DFT results

formula; case; theory; remark; Arrhenius activation energy for molecular desorption (250 °C) [eV]; log10 A (s⁻¹), molecular desorption, 250 °C; log10 of the rate constant for non-dissociative desorption in s⁻¹ at 150 °C; log10 of the rate constant for non-dissociative desorption in s⁻¹ at 250 °C
amorphous HfO2 with 6.7 OH per nm²; "tetrakis(dimethylamido)hafnium adsorbed on a full inhibitor layer of HCOOH (bound by HCOOH + OH* → CHO2* + H2O; 6.7 per nm²), less one molecule per cell,, 1.19 nm² cell"; transition-state theory on r2SCAN+rVV10; "not checked against measurements; one patch of a glass that a learned potential made; with estimated vibrations"; 1.17; 23.8; 9.9; 12.5